formula; symmetry; method; result
KPuSn2Cl8; P-1; r2SCAN+rVV10; "computed least direct gap 1.09 eV; computed band gap with spin-orbit coupling 0.89 eV"
Ta2Se9; C2/c; HSE06; "computed least direct gap 1.17 eV; computed band gap with spin-orbit coupling 1.10 eV; computed least direct gap with spin-orbit coupling 1.16 eV"